We ran r2SCAN+rVV10 on an O atom (in HO4Ru; bonded to Ru, and to 2 Si of the surface) of reacted RuO4 (split into HO3Ru (with H from the slab, on Si) and O (on Si)) on H–Si(110) (one Si–H bond per top-layer atom) (coverage 0.80 per nm²) (remark: other products may be lower) and found that its d_O-Ru is 2.46 Å, its closest O–Si contact distance to the surface is 1.65 Å, its largest O(adsorbate)–Si(surface) bond distance is 1.68 Å and its vertical distance above the highest heavy atom of the adsorbate-free surface is 0.3 Å.